Calculated properties

r2SCAN+rVV10 predicts that KNbSe2 (P63/mmc) has a density of 5.33 g/cm³, an energy above competing phases of 7 meV/atom and a cohesive energy of 4.47 eV/atom. r2SCAN+U predicts that BaNi2F6 (Pnma) has a density of 4.89 g/cm³ and an energy above competing phases of 32 meV/atom. r2SCAN+rVV10 predicts that InSnI3 (R3c) has a density of 4.67 g/cm³, an energy above competing phases of 57 meV/atom and a cohesive energy of 2.53 eV/atom. When InBr3 (C2/m) is measured, the density is 4.74 g/cm³ (298 K) and the cohesive energy is 2.59 eV per atom (heats of formation). r2SCAN predicts that InBr3 (R-3m) has a density of 3.37 g/cm³, an energy above competing phases of 14 meV/atom and a cohesive energy of 2.61 eV/atom.